DFT results

r2SCAN run on tetragonal NiPd2Sc3 (P4/mmm), neutral V_Ni, Ni-rich growth conditions finished: E_f = 1.18 eV
r2SCAN run on tetragonal BeLiO4V (I-4), neutral Vac_O, O-rich growth conditions finished: E_f = 5.77 eV
r2SCAN run on pyrochlore lutetium pyrogermanate, neutral V_O, O-rich growth conditions finished: E_f = 5.28 eV
r2SCAN run on tetragonal AgCu2Sc2 (I4/mmm), neutral V_Cu, Cu-rich growth conditions finished: E_f = 0.96 eV